Calculated properties

HSE06 predicts that LaIr₂SiAs (I4mm, #107) (remark: doubtful: it includes the strain energy of another functional's geometry) has a heat of formation of -1.06 eV atom⁻¹.
LDA predicts that Pt₂BrCl₅I₂ (Cm, #8) (remark: doubtful: it includes the strain energy of another functional's geometry) has a heat of formation of -0.62 eV atom⁻¹.
r²SCAN+SOC gives YZn₂Al₃ (P6/mmm, #191) a heat of formation of -0.29 eV atom⁻¹.
LDA gives ZnGe₂O₅ (C2/c, #15) (remark: doubtful: it includes the strain energy of another functional's geometry) a heat of formation of -1.87 eV atom⁻¹.
MACE-MPA-0 (machine-learned potential) predicts that AgGaSTe (I212121) has a heat of formation of -0.37 eV atom⁻¹.
LDA predicts that TiSn₂Se₆ (P-31m, #162) (remark: doubtful: it includes the strain energy of another functional's geometry) has a heat of formation of -0.51 eV atom⁻¹.
SevenNet-l3i5+D3(BJ) (machine-learned potential) gives CdGa₂HfO₆ (P-3m1, #164) a heat of formation of -2.15 eV atom⁻¹.
r²SCAN+D3(BJ) gives ZrIrCuZn (I-4m2) a heat of formation of -0.44 eV atom⁻¹.
HSE06+D3(BJ) gives Sn₅SiAs₆ (Cm, #8) a heat of formation of -0.06 eV atom⁻¹.
OFR2 predicts that VMoP2 (Pmm2) (1 + 1 superlattice) (remark: doubtful: it includes the strain energy of another functional's geometry) has a heat of formation of -0.77 eV atom⁻¹.
BEEF-vdW predicts that ZnGaSn (Fmmm) has a heat of formation of 0.07 eV atom⁻¹.
r²SCAN+D4 gives BaLaGa₄ (P6/mmm, #191) (remark: doubtful: it includes the strain energy of another functional's geometry) a heat of formation of -0.69 eV atom⁻¹.
MACE-MPA-0 (machine-learned potential) gives CdHgSSe (R3m, #160) a heat of formation of -0.40 eV atom⁻¹.
PET-OMAD-S (machine-learned potential) gives Lu₃Ag₂Al (P-3m1, #164) a heat of formation of -0.38 eV atom⁻¹.
HSE06 gives HfRhPdSn (F-43m, #216) a heat of formation of -0.91 eV atom⁻¹.
PBEsol gives AgGaS₂ (Cc, #9) (remark: doubtful: it relaxed to a cell whose proportions differ from the given one's by over 8%) a heat of formation of -0.52 eV atom⁻¹. Measurements on AgGaS2 (I-42d) find a formation enthalpy of -302.8 kJ/mol (298 K, EMF).
r2SCAN predicts that CuAgCdSiS₂Te₂ (C2, #5) has a heat of formation of -0.38 eV atom⁻¹.
GAM predicts that TiSi₃C₄ (P3m1, #156) has a heat of formation of 0.10 eV atom⁻¹.
r²SCAN+D3(BJ) gives MgPtO3 (Cmcm) a heat of formation of -1.55 eV atom⁻¹.
rSCAN gives CdZnGeSe4 (I-4) (remark: doubtful: it includes the strain energy of another functional's geometry) a heat of formation of -0.56 eV atom⁻¹.
PBEsol predicts that Ba₂Mg₂As₂O (I4/mmm, #139) has a heat of formation of -1.47 eV atom⁻¹.
PBEsol predicts that Ca₂N₂H (C2/c, #15) has a heat of formation of -0.71 eV atom⁻¹.
PBEsol gives Ba₂ScSnO₆ (Fm-3m, #225) a heat of formation of -2.66 eV atom⁻¹.
PET-MAD-S 1.6 (machine-learned potential) predicts that Hg2SnGeAs4 (I-4) has a heat of formation of -0.02 eV atom⁻¹.
mBEEF gives Cs2SrCdCl6 (Fm-3m) a heat of formation of -2.20 eV atom⁻¹.
HSE06 gives Ta₂GeC (P6₃/mmc, #194) a heat of formation of -0.61 eV atom⁻¹.
PBEsol gives Y2W2O9 (P-1) a heat of formation of -2.81 eV atom⁻¹.
rSCAN gives Sr₂TlInCl₂Br₄ (Pm, #6) (remark: doubtful: it includes the strain energy of another functional's geometry) a heat of formation of -1.97 eV atom⁻¹.
PBEsol predicts that Ca2Zn4Si3Ge (Amm2) (remark: doubtful: it relaxed to a cell whose proportions differ from the given one's by over 8%) has a heat of formation of -0.33 eV atom⁻¹.
PET-OMAD-S (machine-learned potential) gives TiHfN₂ (R-3m, #166) a heat of formation of -1.93 eV atom⁻¹.
LDA gives ZnMg₃SeTeS₂ (Pmm2, #25) (remark: doubtful: it includes the strain energy of another functional's geometry) a heat of formation of -1.07 eV atom⁻¹.
HSE06 predicts that Y₂RhSi (Amm2, #38) has a heat of formation of -0.98 eV atom⁻¹.